Computed values

LAK predicts that LaNiGe3 (I4mm) (remark: doubtful) has a DOS near EF (about ±0.4 eV) of 0.243 states/eV per atom.
DFT (LDA) gives B20 PtAl (P213) a DOS near EF (about ±0.4 eV) of 0.237 states/eV per atom.
DFT-HSE06 predicts that TiV2SiC4 (Pmm2) has a DOS near EF (about ±0.4 eV) of 0.280 states/eV per atom, a maximum zone-centre phonon frequency ω_max of the modelled cell of 790.7 cm^-1 and an alloy formation enthalpy from the Pmm2 parent compounds TiSi3C4 and TiV3C4 of 86.34 meV atom⁻¹.
DFT-HSE06 predicts that Hf4Nb4NiPd3 (I4mm) has a DOS near EF (about ±0.4 eV) of 0.615 states/eV per atom.
DFT (LDA) gives Y4In3GaSe2 (Pm) a DOS near EF (about ±0.4 eV) of 0.264 states/eV per atom.
DFT-HSE06 predicts that VTa3Nb2C6 (P3m1) has a DOS near EF (about ±0.4 eV) of 0.294 states/eV per atom.
DFT-HSE06 predicts that Ba2SrCa3Mg6 (C2/m) has a DOS near EF (about ±0.4 eV) of 0.758 states/eV per atom, a maximum zone-centre phonon frequency ω_max of the modelled cell of 180.0 cm^-1 and an alloy formation enthalpy from the P4/mmm parent compounds BaCaMg2 and SrCaMg2 of 0.582 meV atom⁻¹.
DFT (LDA) predicts that FeCo2Ni5 (P2/m) has a DOS near EF (about ±0.4 eV) of 1.285 states/eV per atom, a spin polarization P close to the Fermi level of -51.62 % and a largest single-site spin moment (m_max) of 2.541 Bohr magnetons.
DFT-PBEsol gives L12 TiPd3 (Pm-3m) a DOS near EF (about ±0.4 eV) of 0.867 states/eV per atom.
GAM predicts that TiSb2Rh9 (P-3m1) has a DOS near EF (about ±0.4 eV) of 0.850 states/eV per atom.
optB86b-vdW predicts that Sc6AlGaSi4 (C2/m) has a DOS near EF (about ±0.4 eV) of 0.566 states/eV per atom.
DFT-r2SCAN predicts that Zr2Pd (C2/m) has a DOS near EF (about ±0.4 eV) of 0.667 states/eV per atom and a maximum zone-centre phonon frequency ω_max of the modelled cell of 228.7 cm^-1.